Crystal  Symmetry  System  Functional  Surface energy [J/m2]
Cu$_{15}$O$_{14}$(O$_{2}$)  P$\bar{1}$  (001) facet  r2SCAN+U+rVV10  0.45
Sc$_{2}$CI$_{2}$(0001)  P$\bar{3}$m1  -  r2SCAN+D4  0.12
Tc3Co  P63/mmc  (10-10) surface, no spin  r2SCAN  2.83
Li$_{6}$MgTe$_{4}$(114)  P$\bar{4}$m2  -  r2SCAN  0.35
Ta$_{14}$S$_{29}$(111)  P1  -  r2SCAN+rVV10  0.74
Sr$_{5}$Sn$_{2}$O$_{9}$(001)  P4$_{2}$/mnm  -  r2SCAN  0.79
Pb$_{6}$Y$_{2}$HfSn$_{2}$Te$_{13}$(01$\bar{3}$)  P$\bar{1}$  -  r2SCAN+rVV10  0.35
Sc3CSb  Pm-3m  (110) surface  r2SCAN+rVV10  1.61